r2SCAN+U predicts that cubic TlCu3O4 (Fm-3m) has a resultant moment per magnetic site with spin orientations relaxed of 0.00 μ_B. r2SCAN+U predicts that rhombohedral IrWO6 (R-3) has a resultant moment per magnetic site with spin orientations relaxed of 0.00 μ_B. r2SCAN+U predicts that tetragonal Ba2Sr6Ti5Re3O24 (P4/mmm) has a resultant moment per magnetic site with spin orientations relaxed of 0.00 μ_B. r2SCAN predicts that La2Re2O7 (Fd-3m) has a resultant moment per magnetic site with spin orientations relaxed of 0.00 μ_B. r2SCAN+U gives cubic spinel CoFe2O4 a resultant moment per magnetic site with spin orientations relaxed of 2.33 μ_B. r2SCAN+U gives hexagonal Cu2FeRh3O7 (P63/mmc) a resultant moment per magnetic site with spin orientations relaxed of 0.00 μ_B. r2SCAN+U+rVV10 predicts that lepidocrocite (FeO(OH)) (Cmc21) has a resultant moment per magnetic site with spin orientations relaxed of 0.00 μ_B. r2SCAN predicts that monoclinic Ba(O2)3 (C2/c) has a resultant moment per magnetic site with spin orientations relaxed of 0.67 μ_B. r2SCAN+U gives orthorhombic Ni2W2O9 (Cmc21) a resultant moment per magnetic site with spin orientations relaxed of 0.00 μ_B. r2SCAN gives KBa2SrCrTiRu2O12 (P21/m) a resultant moment per magnetic site with spin orientations relaxed of 0.00 μ_B. r2SCAN+U gives KSrTiOsO6 (F-43m) a resultant moment per magnetic site with spin orientations relaxed of 0.00 μ_B. r2SCAN gives orthorhombic MnInGaAlO6 (Pna21) a resultant moment per magnetic site with spin orientations relaxed of 0.00 μ_B. r2SCAN+U predicts that orthorhombic Li2Mn2GeO5 (Cmc21) has a resultant moment per magnetic site with spin orientations relaxed of 0.00 μ_B. r2SCAN gives tetragonal ErMn2Ge2 (I4/mmm) (remark: 4f moments left out) a resultant moment per magnetic site with spin orientations relaxed of 2.29 μ_B and a net magnetization after relaxing the spin orientations of 0.61 T. r2SCAN gives K3OsNb2O9 (P4/mmm) a resultant moment per magnetic site with spin orientations relaxed of 0.00 μ_B. r2SCAN gives orthorhombic CaNb3O6 (Immm) a resultant moment per magnetic site with spin orientations relaxed of 0.00 μ_B.